formula, symmetry, case, theory, result
AlIn2NiO6, "R3, No. 146", -, DFT-r2SCAN, density 6.545 g/cm³; mean distance to the nearest neighbour 1.955 Å; lattice constant a 5.187 Å; lattice constant c 13.44 Å; mean distance from the Ni site to its 6 nearest neighbours 1.990 Å
In6PBi2Sb3, "Cm, No. 8", +2% uniaxial strain parallel to [001], DFT-PBEsol, "density of states within about 0.4 eV of the Fermi level 0.104 states/eV per atom; energy relative to the unstrained cell 1.831 meV/atom; uniaxial stress, positive in tension 0.908 GPa"